Simulation summary

| Formula | Theory | Remark | SD of the (+1/-1) CTL over sites [eV] | Standard deviation of ε(+1/-1) − E_VBM across sites [eV] |
|---|---|---|---|---|
| N occupying the oxygen site in a-InGaZnO4 cooled from the melt at 270 K/ps | HSE06 hybrid DFT | a learned potential made the glass; not checked against measurements, and a related check on crystals missed | 0.30 | 0.28 |